Crystal	System	Functional	Remark	Result
amorphous HfO2 with 6.7 OH/nm²	tris(cyclopentadienyl)lanthanum adsorbed on a full inhibitor layer of aniline (bound by aniline + OH* → C6H6N* + H2O; 4.2 per nm²), simulation cell cross-section 1.19 nm²	transition-state theory on ωB97M-V//r²SCAN+rVV10	not checked against measurements; one patch of a glass that a learned potential made; with estimated vibrations	E_a(molecular desorption, 250 °C) in the Arrhenius rate law 1.03 eV; log10 k_des (k_des in s⁻¹) for desorption of the intact molecule at 150 °C 5.2; log10 k_des (k_des in s⁻¹) for desorption of the intact molecule at 250 °C 7.6; log10 k_des (k_des in s⁻¹) for desorption of the intact molecule at 350 °C 9.2
pristine Cu(111)	reaction [C2H3O2]* + HfCp(OMe)3 → OMe* + [C2H3O2]Hf(C5H5)(OMe)2* (HfCp(OMe)3 = (cyclopentadienyl)trimethoxohafnium) at a full inhibitor layer of acetic acid (bound by AcOH → C2H3O2* + ½ H2; 6.7 per nm²), less one molecule per cell,, cell footprint 1.48 nm², gas pressure set to 10 Pa	transition-state theory on optB88-vdW//r²SCAN+rVV10	not checked against measurements; the product can fall back, so it assumes a further step that takes 1 s; with estimated vibrations	base-10 logarithm of the per-site net rate in s⁻¹ at 150 °C, assuming no competing reactions -8.6; base-10 logarithm of the per-site net rate in s⁻¹ at 250 °C, assuming no competing reactions -9.6; base-10 logarithm of the per-site net rate in s⁻¹ at 350 °C, assuming no competing reactions -10.7
pristine Ru(0001)	reaction C11H19O2* + H2 → Hthd + H* at a full inhibitor layer of 2,2,6,6-tetramethyl-3,5-heptanedione (enol) (bound by Hthd → C11H19O2* + ½ H2; 1.9 per nm²), simulation cell cross-section 1.57 nm²	r²SCAN+rVV10	this method missed its lab check on layers' densities and losses	energy of the adsorbed products relative to the separated reactants -0.93 eV; energy of the separated products relative to the separated reactants 0.88 eV; ΔE_rxn (separated reactants → separated products, surface annealed) 0.68 eV; gaseous product desorption energy 1.81 eV
pristine Co(0001)	reaction C4H10O3P* + H2O → BuPO3H2 + OH* at a full inhibitor layer of butylphosphonic acid (bound by BuPO3H2 → PC4H10O3* + ½ H2; 5.4 per nm²), simulation cell cross-section 1.47 nm²	r²SCAN+rVV10	this method missed its lab check on layers' densities and losses; a lower path may exist; a structure isn't fully relaxed	activation barrier relative to the adsorbed state 0.93 eV; E_TS relative to the separated reactants 0.66 eV
pristine W(110)	reaction Ta(NtBu)(NMe2)3 → Ta(NtBu)(NMe2)2* + NMe2* (Ta(NtBu)(NMe2)3 = (tert-butylimido)tris(dimethylamido)tantalum) at a full inhibitor layer of aniline (bound by aniline → C6H6N* + ½ H2; 2.7 per nm²), less one molecule per cell,, simulation cell cross-section 1.48 nm²	rev-vdW-DF2//r²SCAN+rVV10	not checked against measurements; its electronic state is in doubt	activation barrier relative to the adsorbed state 1.08 eV
pristine Pt(111)	reaction Ru(acac)2(CO)2 → Ru(acac)2(CO)* + CO* (Ru(acac)2(CO)2 = bis(acetylacetonato)dicarbonylruthenium), simulation cell cross-section 1.67 nm²	rev-vdW-DF2//r²SCAN+rVV10	not checked against measurements; its electronic state is in doubt	energy of the adsorbed products relative to the separated reactants -2.71 eV
clean CoSi2(111) terminated by a Si-Co-Si trilayer	reaction Mo(CO)6 → Mo(CO)5* + CO*, cell footprint 1.10 nm², gas pressure set to 10 Pa	transition-state theory on optB88-vdW//r²SCAN+rVV10	r2SCAN+rVV10 missed its lab check on sticking probabilities; a higher saddle may lie on the way; a lower, reacted state exists; includes a rearrangement of the surface; other bonds change too; the adsorbed molecule has a nearly broken bond	Arrhenius activation energy of the surface reaction starting from the adsorbed state at 250 °C 0.19 eV; log10(k/s⁻¹) from the adsorbed state at 250 °C 11.0; base-10 logarithm of the per-site forward rate in s⁻¹ at 250 °C, assuming no reverse reaction -3.4
bare W-terminated WC(0001)	reaction HfCp(NMe2)3 → C11H22HfN3* + H* (by C-H scission; HfCp(NMe2)3 = (cyclopentadienyl)tris(dimethylamido)hafnium), cell footprint 0.88 nm², gas pressure set to 10 Pa	transition-state theory on optB88-vdW//r²SCAN+rVV10	r2SCAN+rVV10 missed its lab check on sticking probabilities; crowded by its periodic images	Arrhenius activation energy of the surface reaction starting from the adsorbed state at 250 °C 0.47 eV; log10(k/s⁻¹) from the adsorbed state at 250 °C 8.5; log10 of the reverse rate constant in s⁻¹ at 250 °C -4.2; log10 of the reaction probability at 250 °C 0.0
a-MoO3 surface (4.1 OH nm⁻²) representing the native oxide of molybdenum	HfCl4 adsorbed on a full inhibitor layer of bis(dimethylamino)dimethylsilane (bound by SiMe2(NMe2)2 + H* → SiC4H12N* + C2H7N; 2.0 per nm²), simulation cell cross-section 1.46 nm²	transition-state theory on HSE06-D3(BJ)//r²SCAN+rVV10	not checked against measurements; one patch of a glass that a learned potential made; with estimated vibrations	E_a(molecular desorption, 250 °C) in the Arrhenius rate law 0.92 eV; log10 k_des (k_des in s⁻¹) for desorption of the intact molecule at 150 °C 6.8; log10 k_des (k_des in s⁻¹) for desorption of the intact molecule at 250 °C 9.0; log10 k_des (k_des in s⁻¹) for desorption of the intact molecule at 350 °C 10.4
amorphous SiO2 with 4.1 OH/nm²	reaction [C8H18O3P]* + Mo(CO)6 → [C8H18O3P]Mo(CO)5* + CO at a full inhibitor layer of octylphosphonic acid (bound by OctPO3H2 + OH* → PC8H18O3* + H2O; 4.1 per nm²), less one molecule per cell,, simulation cell cross-section 1.45 nm²	rev-vdW-DF2//r²SCAN+rVV10	not checked against measurements; an unconfirmed saddle; one patch of a glass that a learned potential made; the reference layer relaxed to a lower form; the slab has a lower form	E_TS relative to the separated reactants 1.59 eV; activation barrier relative to the adsorbed state 2.02 eV
Co native oxide surface model: wurtzite CoO(0001), 5.7 OH/nm², all bridging	reaction MoCl5 → MoCl4* + Cl* at a full inhibitor layer of butanethiol (bound by BuSH + OH* → C4H9S* + H2O; 5.7 per nm²), cell footprint 1.40 nm², gas pressure set to 10 Pa	transition-state theory on optB88-vdW//r²SCAN+rVV10	not checked against measurements; a higher saddle may lie on the way; a surface atom is drawn up, over an unknown barrier; from a constrained structure, not a true saddle; its electronic state is in doubt; other bonds change too; the inhibitors move aside, over an unknown barrier; the top is only an upper limit; the top may be a constrained point on the way into the layer; this method nearly closes the oxide's gap; with estimated vibrations	log10 of the reverse rate constant in s⁻¹ at 400 °C -2.2
Si0.5Ge0.5(100)-(2×1):Cl (1 Cl per dimer atom)	(tert-butyl)phosphine adsorbed, simulation cell cross-section 1.22 nm²	r²SCAN+rVV10	a lower, reacted state exists; one random arrangement of the alloy	shortest phosphorus–silicon distance, from the molecule to the surface 2.34 Å
amorphous Si3N4 with 4.3 NH2 and 4.3 NH per nm²	reaction N-H* + HfCl4 → N-HfCl3* + HCl at a full inhibitor layer of octylphosphonic acid (bound by OctPO3H2 + NH2* → PC8H18O3* + NH3; 4.3 per nm²), less one molecule per cell,, 1.16 nm² cell, gas at 10 Pa	transition-state theory on optB88-vdW//r²SCAN+rVV10	not checked against measurements; its edge-sharing tetrahedra may be unusually reactive; one patch of a glass that a learned potential made; the reference layer relaxed to a lower form; the slab has a lower form; with estimated vibrations	log10(k/s⁻¹) from the adsorbed state at 250 °C -5.3
amorphous WO3 with 4.1 × 10¹⁴ OH/cm² (model of W native oxide)	reaction C2H3O2* + H2 → AcOH + H* at a full inhibitor layer of acetic acid (bound by AcOH + OH* → C2H3O2* + H2O; 3.4 per nm²), simulation cell cross-section 1.46 nm²	HSE06-D3(BJ)//r²SCAN+rVV10	r2SCAN+rVV10 missed its lab check on layers' densities and losses; from a constrained structure, not a true saddle; one patch of a glass that a learned potential made; the reference surface relaxed to a lower form	activation barrier relative to the adsorbed state 1.02 eV; E_TS relative to the separated reactants 0.90 eV
hydroxylated rutile SnO2(110) (4.7 terminal and 4.7 bridging OH per nm²)	reaction O-[C3H9Si]* + MoCl5 → O-MoCl4* + [C3H9Si]Cl at a full inhibitor layer of (dimethylamino)trimethylsilane (bound by SiMe3(NMe2) + H* → SiC3H9* + C2H7N; 2.3 per nm²), cell footprint 1.29 nm², gas pressure set to 10 Pa	transition-state theory on rev-vdW-DF2//r²SCAN+rVV10	not checked against measurements; from a constrained structure, not a true saddle; sensitive to the slab's thickness; the final products' energy is unknown; with estimated vibrations	base-10 logarithm of the per-site net rate in s⁻¹ at 250 °C, assuming no competing reactions -29.7; base-10 logarithm of the per-site net rate in s⁻¹ at 400 °C, assuming no competing reactions -23.2; base-10 logarithm of the per-site net rate in s⁻¹ at 550 °C, assuming no competing reactions -19.0
amorphous TiO2 substrate (OH coverage 4.1 nm⁻²) on which Mo(C6H6)2 has reacted to give surface-bound Mo(C6H6) and free C6H6	H2 adsorbed, simulation cell cross-section 1.46 nm²	transition-state theory on optB88-vdW//r²SCAN+rVV10	not checked against measurements; one patch of a glass that a learned potential made; the precursor's own reaction is doubtful	E_a(molecular desorption, 250 °C) in the Arrhenius rate law 0.44 eV; log10 k_des (k_des in s⁻¹) for desorption of the intact molecule at 150 °C 10.2; log10 k_des (k_des in s⁻¹) for desorption of the intact molecule at 250 °C 11.2; log10 k_des (k_des in s⁻¹) for desorption of the intact molecule at 350 °C 11.9; log10 k_des (k_des in s⁻¹) for desorption of the intact molecule at 450 °C 12.4
Al2O3 (amorphous, 7.2 surface F per nm²)	reaction F* + MoCl5 → Cl* + MoFCl4, cell footprint 1.11 nm², gas pressure set to 10 Pa	transition-state theory on rev-vdW-DF2//r²SCAN+rVV10	this method missed its lab check on sticking probabilities; one patch of a glass that a learned potential made; other bonds change too; the slab has a lower form; with estimated vibrations	log10 of the reverse rate constant in s⁻¹ at 250 °C 9.3
bare (100) face of TiN	MoCl5 adsorbed on a full inhibitor layer of isopropanol (bound by iPrOH → C3H7O* + ½ H2; 5.0 per nm²), less one molecule per cell,, simulation cell cross-section 1.78 nm²	r²SCAN+rVV10	-	shortest chlorine–titanium distance, from the molecule to the surface 2.46 Å; height of the precursor's Mo relative to the undisturbed layer's topmost non-H atom -0.5 Å; net molecular charge in the adsorbed state (Bader partitioning) -1.51 e
Si(110), with one H on each top Si atom	Si3H8 adsorbed, 1.25 nm² cell, gas at 10 Pa	transition-state theory on rev-vdW-DF2//r²SCAN+rVV10	not checked against measurements	lg θ_eq for molecular adsorption at 250 °C, with no reactions considered -9.4
hydroxylated m-ZrO2(-111) with 4.5 bridging OH/nm²	reaction O-H* + MoO2Cl2 → O-MoO2Cl* + HCl at a full inhibitor layer of butanethiol (bound by BuSH + OH* → C4H9S* + H2O; 3.0 per nm²), cell footprint 1.33 nm², gas pressure set to 10 Pa	transition-state theory on r²SCAN+rVV10	not checked against measurements; from a constrained structure, not a true saddle; the products lie above the transition state; with estimated vibrations	Arrhenius activation energy of the surface reaction starting from the adsorbed state at 400 °C 1.21 eV; log10(k/s⁻¹) from the adsorbed state at 400 °C 4.1; log10 of the reaction probability at 400 °C -0.1
bare cubic TaN(100), distorted	reaction Ta(NMe2)5 → Ta(NMe2)4* + NMe2* (Ta(NMe2)5 = pentakis(dimethylamido)tantalum) at a full inhibitor layer of bis(dimethylamino)dimethylsilane (bound by SiMe2(NMe2)2 → SiC4H12N* + C2H6N*; 1.3 per nm²), 1.54 nm² cell, gas at 10 Pa	transition-state theory on r²SCAN+rVV10	not checked against measurements; a product has no bond to the surface, and might desorb; from a constrained structure, not a true saddle; its electronic state is in doubt; the ideal slab's distortion is peculiar to this cell; the product can fall back, so it assumes a further step that takes 1 s; with estimated vibrations	base-10 logarithm of the per-site net rate in s⁻¹ at 150 °C, assuming no competing reactions -13.3; base-10 logarithm of the per-site net rate in s⁻¹ at 250 °C, assuming no competing reactions -14.1; base-10 logarithm of the per-site net rate in s⁻¹ at 350 °C, assuming no competing reactions -14.6
a-Si2N2O surface with 1.7 NH2 nm⁻², 3.4 OH nm⁻² and 3.4 NH nm⁻²	reaction Ru(dmbd)(CO)3 → Ru(dmbd)(CO)2* + CO (Ru(dmbd)(CO)3 = tricarbonyl(2,3-dimethylbutadiene)ruthenium), simulation cell cross-section 1.18 nm²	ωB97M-V//r²SCAN+rVV10	not checked against measurements; its edge-sharing tetrahedra may be unusually reactive; one patch of a glass that a learned potential made; the slab has a lower form	energy of the adsorbed products relative to the separated reactants 0.39 eV; energy of the separated products relative to the separated reactants 0.58 eV; gaseous product desorption energy 0.19 eV
pristine Mo(110)	reaction MoF6 → MoF4* + F* + F* at a full inhibitor layer of acetic acid (bound by AcOH → C2H3O* + O* + ½ H2; 3.9 per nm²), simulation cell cross-section 1.54 nm²	optB88-vdW//r²SCAN+rVV10	not checked against measurements	energy of the adsorbed products relative to the separated reactants -1.73 eV
pristine Rh(111)	reaction MoO2Cl2 → MoO2Cl* + Cl* at a full inhibitor layer of aniline (bound by aniline → C6H6N* + ½ H2; 3.0 per nm²), less one molecule per cell,, cell footprint 0.99 nm², gas pressure set to 10 Pa	transition-state theory on r²SCAN+rVV10	not checked against measurements; r2SCAN+rVV10's magnetism here may be an artefact; the product can fall back, so it assumes a further step that takes 1 s; with estimated vibrations	base-10 logarithm of the per-site net rate in s⁻¹ at 250 °C, assuming no competing reactions -8.7; base-10 logarithm of the per-site net rate in s⁻¹ at 400 °C, assuming no competing reactions -6.7; base-10 logarithm of the per-site net rate in s⁻¹ at 550 °C, assuming no competing reactions -5.5